PBEsol gives F1 H2 Tl3 in I4/mmm, no. 139 (using the K3H2F cell parameters) a calculated band gap of 0.00 eV. HSE06 gives Ag2 Cl6 Pb1 Sr1 in R-3, no. 148 (-1.5% [1-100] uniaxial strain) (remark: without LO-TO splitting) a highest-frequency Γ mode without LO–TO splitting of 225 cm^-1. PET-OMat-S (machine-learned potential) gives Al1 Au4 Ca2 Ga1 Mg2 in C222, no. 21 ((010)-plane biaxial strain: -4.5%) a strain-induced change in total energy of 18.06 meV atom⁻¹ and a mean in-plane stress (negative in compression) of -3.206 GPa. r²SCAN gives Cl1 Cs1 F6 in R-3m, no. 166 a volumetric mass density of 3.268 g cm⁻³ and an average nearest-neighbor distance of 1.976 Å. optB88-vdW predicts that Ag1 Br6 Li1 Te1 in R3, no. 146 has an Ag2TeBr6–Li2TeBr6 mixing energy (R-3 endmembers as reference) of 3.626 meV atom⁻¹. HSEsol predicts that Cu1 Ga2 Li1 S3 Se1 in P1, no. 1 has a calculated band gap of 2.77 eV. LDA gives C1 Mo1 N5 Ti5 in P3m1, no. 156 a calculated band gap of 0.00 eV. Experiment gives HfO2 (phase not stated) at ambient pressure a smallest direct gap of 5.9 eV. optB88-vdW predicts that anatase HfO2 (under 12 GPa) has a calculated direct band gap of 4.632 eV. r²SCAN gives NbZn2Al in P4/mmm a lowest optical phonon frequency at Γ (imaginary shown as negative) of 158.5 cm^-1. SCAN+rVV10 gives Ag2CdSiTe4 in I-42m a ΔHf of -0.14 eV per atom. Experimentally, unstrained Cu2HgGeS4 (high-temperature orthorhombic, Pmn21) has a band gap of 1.6 eV. HSE12s+SOC gives stannite Cu2HgGeS4 (sheared by +1.12% between the [001] and [110] axes) a calculated band gap of 1.45 eV. HISS gives MgVO3 in Cmcm (-2% uniaxial strain along [001]) a lowest optical phonon frequency at Γ (imaginary shown as negative) of 105.3 cm^-1. r²SCAN predicts that F8 K1 Rb1 Sb2 in C2, no. 5 has a ΔHf of -2.71 eV per atom. LDA predicts that Co1 Ni1 Rh8 in P2/m, no. 10 has a magnetization M of 0.26 μ_B/atom. HSE06 predicts that Y2Sc2AlN5 in Immm has a calculated direct band gap of 1.750 eV. PBEsol gives As2 Cr1 in Pnnm, no. 58 (remark: not the ground state) a magnetization M of 0.67 μ_B/atom. Measurements on Al2 Te3 (phase not stated) find a formation enthalpy of -78 kcal/mol (298 K, combustion microbomb calorimetry). WC gives Al2 Te3 in I4_1md, no. 109 a ΔHf of -0.37 eV per atom. r2SCAN+rVV10 gives VTiB2 in Amm2 (at 10 GPa) a D(E) averaged from about 0.2 eV below to about 0.2 eV above EF of 0.421 states/eV per atom and a ⟨vF⟩ of 4.048 10⁵ m/s. SevenNet-0 (machine-learned potential) predicts that Hg1 Te5 Zn4 in I-4m2, no. 119 (under 4 GPa) has a lowest optical phonon frequency at Γ (imaginary shown as negative) of 21.25 cm^-1. r²SCAN gives P2 Pd2 Ta1 in P-3m1, no. 164 a volumetric mass density of 9.638 g cm⁻³, an average nearest-neighbor distance of 2.399 Å, a lattice constant a of 3.887 Å, a c lattice constant of 6.001 Å and a mean bond length between the Ta site and its 6 nearest neighbours of 2.644 Å. PBEsol predicts that Pd3Al in P63/mmc has a compression modulus of 190 GPa. r²SCAN predicts that C1 Ta1 Zr1 in R3m, no. 160 has a basal-plane ρλ of 12.74 10⁻¹⁶ Ω m² and a ρλ along the c-axis of 8.099 10⁻¹⁶ Ω m². PBEsol gives Al1 As2 B1 in P-4m2, no. 115 ((100)-plane biaxial strain: -2%) a V/N of 17.4 Å3/atom. MACE-MPA-0 (machine-learned potential) predicts that Si1 Sn1 in P6_3mc, no. 186 (remark: without LO-TO splitting) has a highest-frequency Γ mode without LO–TO splitting of 307 cm^-1. WC predicts that C1 Fe2 Ga2 Y1 in P4/mmm, no. 123 ((001)-plane biaxial strain: +3%) has a D(E) averaged from about 0.2 eV below to about 0.2 eV above EF of 0.835 states/eV per atom. r²SCAN predicts that Cu5 Ge1 In1 in P4/mmm, no. 123 has a D(E) averaged from about 0.2 eV below to about 0.2 eV above EF of 0.331 states/eV per atom. PBEsol gives Cu1 Hf1 In1 Pd1 in F-43m, no. 216 ((110)-plane biaxial strain: +4.5%) a V/N of 17.3 Å3/atom. WC predicts that Ag2 Au2 Ba1 Ca1 in P-3m1, no. 164 has a D(E) averaged from about 0.2 eV below to about 0.2 eV above EF of 0.343 states/eV per atom. PBEsol gives Pb3 S3 Se1 Sn1 in R3m, no. 160 a ΔHf of -0.53 eV per atom. r²SCAN predicts that Al2 La1 Zn2 in P4/mmm, no. 123 (using the SrZn2Al2 cell parameters) has a D(E) averaged from about 0.2 eV below to about 0.2 eV above EF of 0.268 states/eV per atom, a Drude ħω_p (rms average over x, y and z) of 4.372 eV, an intraband plasma energy for polarisation parallel to the basal plane of 4.639 eV, a free-carrier plasma energy in the c direction of 3.781 eV, a directionally averaged resistivity–mean free path product of 20.16 10⁻¹⁶ Ω m² and a basal-plane ρλ of 17.96 10⁻¹⁶ Ω m². r²SCAN gives Cs2PbBr2ClI in I4mm a ΔHf of -1.72 eV per atom. vdW-DF2 gives Ir2 La1 P2 in I4/mmm, no. 139 (under 6 GPa) a V/N of 18.9 Å3/atom.